Calculated properties

| formula | system | theory | remark | result |
|---|---|---|---|---|
| amorphous In-Zn mixed oxide with a molar In-to-Zn ratio of 1:2 | In atom (bonded to 4 O; to 5 O without the defect; 2.40 Å from the defect) at an O vacancy (charge +2; the missing O was bonded to 3 In and 2 Zn; nearest metals Zn at 2.2 Å, In at 2.4 Å, In at 2.4 Å, Zn at 2.4 Å and In at 2.6 Å) | LAK on r2SCAN geometries | such values missed their lab check, which had only other elements; a learned potential made the glass; the sign means little, as η is near 1 | quadrupole coupling C_Q of ¹¹⁵In 178 MHz |
| a-InGaZnO4 at a low density of 5.24 g/cm³ | In atom (bonded to 6 O at 2.04 to 2.43 Å), no defects, quench #7 | r²SCAN | such values missed their lab check, which had only other elements; a learned potential made the glass; the sign means little, as η is near 1 | quadrupole coupling C_Q of ¹¹⁵In 194 MHz; field-gradient asymmetry η 0.98 |
| amorphous form of In2O3 | In atom (bonded to 5 O; to 6 O without the defect; 2.69 Å from the defect) at an O vacancy (charge +2; the missing O was bonded to 3 In; nearest metals In at 2.5 Å, In at 2.7 Å, In at 2.8 Å, In at 2.9 Å and In at 3.6 Å) | r²SCAN | such values missed their lab check, which had only other elements; a learned potential made the glass | quadrupole coupling C_Q of ¹¹⁵In 308 MHz; field-gradient asymmetry η 0.45 |
| amorphous 5:1:3 indium-gallium-zinc oxide | In atom (bonded to 6 O; 3.64 Å from the defect) at an O vacancy holding one H (charge +1; as H on metal; the missing O was bonded to 3 In and 1 Zn; nearest metals Zn at 1.6 Å, In at 2.1 Å, In at 2.6 Å, Zn at 3.0 Å and In at 3.0 Å) | HSE06 on r2SCAN geometries | such values missed their lab check, which had only other elements; a learned potential made the glass | quadrupole coupling C_Q of ¹¹⁵In 217 MHz |
| amorphous 3:1:2 indium-gallium-zinc oxide | In atom (bonded to 5 O; to 6 O without the defect; 2.56 Å from the defect) at an O vacancy (charge +2; the missing O was bonded to 3 In and 1 Zn; nearest metals In at 2.4 Å, In at 2.5 Å, In at 2.6 Å, Zn at 2.8 Å and In at 3.5 Å) | HSE06 on r2SCAN geometries | such values missed their lab check, which had only other elements; a learned potential made the glass | quadrupole coupling C_Q of ¹¹⁵In -262 MHz |
| amorphous In-Zn mixed oxide with a molar In-to-Zn ratio of 1:3 | In atom (bonded to 5 O; 3.36 Å from the defect) at an O vacancy holding two H (charge 0; as two H on metals; the missing O was bonded to 1 In and 3 Zn; nearest metals Zn at 1.9 Å, Zn at 2.1 Å, Zn at 2.2 Å, In at 2.3 Å and Zn at 3.0 Å) | LAK on r2SCAN geometries | such values missed their lab check, which had only other elements; a learned potential made the glass | quadrupole coupling C_Q of ¹¹⁵In 136 MHz |
| amorphous 3:1:1 indium-gallium-zinc oxide | In atom (bonded to 6 O; 2.67 Å from the defect) at interstitial H (charge -1; as a hydroxyl; nearest metals In at 2.7 Å, In at 2.7 Å, In at 2.9 Å, In at 3.0 Å and Ga at 3.0 Å) | r²SCAN | such values missed their lab check, which had only other elements; a learned potential made the glass; metals trap two of the electrons, and in HSE06 such forms are almost never as stable as charge +1 | quadrupole coupling C_Q of ¹¹⁵In -84 MHz; field-gradient asymmetry η 0.65 |
| amorphous In-Ga-Zn oxide (In:Ga:Zn = 2:1:1) | In atom (bonded to 6 O; 3.24 Å from the defect) at interstitial H (charge +1; as a hydroxyl; nearest metals Zn at 2.5 Å, In at 2.5 Å, In at 2.6 Å, Ga at 2.7 Å and In at 3.1 Å) | LAK on r2SCAN geometries | such values missed their lab check, which had only other elements; a learned potential made the glass; the sign means little, as η is near 1 | quadrupole coupling C_Q of ¹¹⁵In 104 MHz |
| amorphous 4:1:1 indium-gallium-zinc oxide | In atom (with a share of the trapped electrons; neighbours O at 2.15, 2.15, 2.22 and 2.30 Å; nearest metal In at 2.98 Å; 1.91 Å from the defect) at an O vacancy (charge 0; the missing O was bonded to 4 In; nearest metals In at 1.7 Å, In at 1.9 Å, In at 2.4 Å, In at 2.7 Å and In at 3.5 Å) | r²SCAN | such values missed their lab check, which had only other elements; a learned potential made the glass | quadrupole coupling C_Q of ¹¹⁵In 295 MHz; field-gradient asymmetry η 0.49 |
| amorphous In-Ga oxide (In:Ga = 1:1) | In atom (with a share of the trapped electrons; neighbours O at 2.06, 2.20, 2.32, 2.38 and 2.46 Å; nearest metal In at 2.96 Å; 2.99 Å from the defect) at interstitial H (charge -1; as a hydroxyl; nearest metals In at 2.4 Å, In at 2.5 Å, Ga at 2.8 Å, In at 2.9 Å and In at 3.0 Å) | LAK on r2SCAN geometries | such values missed their lab check, which had only other elements; a learned potential made the glass; it may ionize in a larger cell; metals trap two of the electrons, and in HSE06 such forms are almost never as stable as charge +1; includes a lasting rearrangement of the glass | quadrupole coupling C_Q of ¹¹⁵In -360 MHz; field-gradient asymmetry η 0.55 |
| amorphous In-Zn mixed oxide with a molar In-to-Zn ratio of 1:1 | In atom (bonded to 6 O at 2.11 to 2.26 Å), no defects, quench #2 | r2SCAN with semicore states | such values missed their lab check, which had only other elements; a learned potential made the glass | quadrupole coupling C_Q of ¹¹⁵In -138 MHz |